| Formula | Space group | Case | Method | Remark | Result |
|---|---|---|---|---|---|
| Al₁₂Cd₄Mg₁₃(100) | I-43m | - | GGA-PBEsol | - | E_vac − EF 4.10 eV |
| Ba5As3 | P63/mcm | (0001) surface | r2SCAN+rVV10 | - | E_vac − EF 1.76 eV |
| CaFeO3 | P21/c | (100) surface | r²SCAN | - | E_vac − EF 5.72 eV |
| AlZnPt₂ | P2₁ | - | r2SCAN+rVV10 | - | theoretical band gap 0.00 eV |
| AgY₄Na₃Se₆S₂ | R-3m | - | derived from HSE06, and from the study of doping limits (r2SCAN, against HSE06's band edges) | - | width of the Fermi-level window between the doping limits 0.50 eV |
| Ta₃Y₂NdO₁₂(010) | C2/c | against: SiC | r²SCAN | 4f levels left out | semi-local DFT ionization potential (IP) 7.69 eV; CBM depth below vacuum (semi-local functional) 3.08 eV |
| LaCo2P4 | I4/mmm | (100) surface, no spin | GGA-PBEsol | - | E_surf 1.22 J m-2 |
| AlPt₂Li(110) | Fm-3m | - | r²SCAN | on (110), C next to Pt, O to Al, Li and Pt | Ea(CO₂* dissociation, r2SCAN) 0.67 eV; r²SCAN transition state energy for dissociative chemisorption of CO₂ -0.11 eV; dissociative chemisorption energy of CO₂ with fragments on neighbouring sites at the r²SCAN level -0.96 eV |